First-principles data

With PBE, we obtain for PbSrHf2O6 [Pmm2, no. 25] an elastic Debye temperature of 361.6 K.

Calculations on 312 MAX phase Ti3C2Ge (under biaxial strain of -2.4% in the (0001) plane) with PET-OMAD-S (machine-learned potential) yield an energy relative to the unstrained cell of 16.80 meV/atom and a mean in-plane stress, positive in tension of -9.689 GPa.